Computed values

At the r²SCAN level, Co$_4$Ge in R$\bar{3}$m shows a net moment of 1.37 μB per atom.
According to r²SCAN, Zr$_2$GaN in P6$_3$/mmc has a net moment of 0.00 μB per atom.